Calculated properties

At the hybrid DFT (HSE06) level, Y2ScGaN4 in R3m (on the lattice of Y2ScInN4) shows a calculated Eg^dir of 2.503 eV. At the DFT (r2SCAN) level, AgZn2AlS4 in I-42m shows a low-frequency dielectric constant of 8.3.